First-principles data

## cubic La₄Po₃Te [Pm3̄m]
DFT (PBEsol) results
average DOS within approximately ±0.4 eV of the Fermi level: 0.720 states/eV per atom
maximum zone-centre phonon frequency ω_max of the modelled cell: 139.3 cm⁻¹
mixing energy relative to LaPo and LaTe in the Fm3̄m structure: 5.930 meV atom⁻¹

## monoclinic Ru₂Cu₃Al₅ [C2/m]
DFT (PBEsol) results
average DOS within approximately ±0.4 eV of the Fermi level: 0.318 states/eV per atom

## tetragonal Y₂Pd₃AgAl₄ [P4̄m2]
LAK results
average DOS within approximately ±0.4 eV of the Fermi level: 0.562 states/eV per atom

## monoclinic In₆GaTe₄Se₃ [Cm]
DFT (r2SCAN) results
average DOS within approximately ±0.4 eV of the Fermi level: 0.374 states/eV per atom

## Zr3Ta5C8 [Cm], neutral O interstitial, 48-atom cell
DFT (r2SCAN) results
average DOS within approximately ±0.4 eV of the Fermi level: 0.256 states/eV per atom

## Mn2Au3Al [P4mm]
hybrid DFT (HSE06) results
average DOS within approximately ±0.4 eV of the Fermi level: 0.222 states/eV per atom
degree of spin polarisation around EF: 6.18 %
maximum local spin moment: 4.446 μ_B

## rhombohedral Sn₂In₃AuS₈ [R3m], neutral In vacancy, 28-site supercell
r2SCAN+D3(BJ) results
average DOS within approximately ±0.4 eV of the Fermi level: 0.200 states/eV per atom

## Ag2Ti2HfS6 [P-31m]
DFT (r2SCAN) results
average DOS within approximately ±0.4 eV of the Fermi level: 0.568 states/eV per atom

## triclinic Cu₂C₃S₃ [P1̄], Si substituting for C (site 3 of 3), 1/12 substitution
r2SCAN+rVV10 results
average DOS within approximately ±0.4 eV of the Fermi level: 0.218 states/eV per atom

## trigonal ZrB₂ (zirconium diboride) [P3̄m1]
DFT (PBEsol) results
average DOS within approximately ±0.4 eV of the Fermi level: 0.097 states/eV per atom

## HfPt6Cu [P4/mmm], Mn substituting for Cu, 1 in 4
DFT (PBEsol) results
average DOS within approximately ±0.4 eV of the Fermi level: 0.750 states/eV per atom
degree of spin polarisation around EF: 5.64 %
maximum local spin moment: 3.797 μ_B

## Zr6Bi2As [P31m]
TM results
average DOS within approximately ±0.4 eV of the Fermi level: 0.845 states/eV per atom

## Hf3TaS7Se [P3m1]
r2SCAN-L results
average DOS within approximately ±0.4 eV of the Fermi level: 0.235 states/eV per atom

## ScPt2Ag [I4/mmm]
DFT (PBEsol) results
average DOS within approximately ±0.4 eV of the Fermi level: 0.359 states/eV per atom

## Ba3CaSn2O9 [P-3m1], neutral O vacancy (next to 1 Ca and 1 Sn), 30-atom cell
DFT (PBEsol) results
average DOS within approximately ±0.4 eV of the Fermi level: 0.643 states/eV per atom

## orthorhombic Ti₄AlC₂O [Amm2]
vdW-DF-C09 results
average DOS within approximately ±0.4 eV of the Fermi level: 0.364 states/eV per atom

## FeCoSi [Pnma], Ir substituting for Co, 25% Ir
rev-vdW-DF2 results
average DOS within approximately ±0.4 eV of the Fermi level: 1.102 states/eV per atom
degree of spin polarisation around EF: -15.16 %
net magnetic moment of the simulation cell (spin only): 2.683 μ_B
maximum local spin moment: 1.488 μ_B

## cubic CaMgAl₄ [F4̄3m]
DFT (LDA) results
average DOS within approximately ±0.4 eV of the Fermi level: 0.545 states/eV per atom

## triclinic Pt₅Se₉Te [P1]
hybrid DFT (HSE06) results
average DOS within approximately ±0.4 eV of the Fermi level: 0.186 states/eV per atom

## orthorhombic HfZr₂TiSi₈ [Amm2], Nb substituting for Zr, 1/8 substitution
HSEsol results
average DOS within approximately ±0.4 eV of the Fermi level: 0.227 states/eV per atom

## cubic NbIr₃ [Pm3̄m], In substituting for Ir, 1/24 substitution
v2-sregTM results
average DOS within approximately ±0.4 eV of the Fermi level: 0.408 states/eV per atom

## CuAuAg3 [C2/c]
DFT (r2SCAN) results
remark: doubtful: the k-mesh, or the interpolation on it, may be too coarse
average DOS within approximately ±0.4 eV of the Fermi level: 0.257 states/eV per atom

## triclinic In₄AsSb₃ [P1̄], neutral Sb on the As site, 32-site supercell
DFT (r2SCAN) results
average DOS within approximately ±0.4 eV of the Fermi level: 0.529 states/eV per atom

## rhombohedral V₂Ti₂MoC₅ [R3m], neutral Ti on the vanadium site (site 2 of 2), 40-site supercell
DFT (r2SCAN) results
remark: doubtful: the cells may differ in a second way, such as a distortion that only some of them made, so their differences needn't come from the stated change
average DOS within approximately ±0.4 eV of the Fermi level: 0.361 states/eV per atom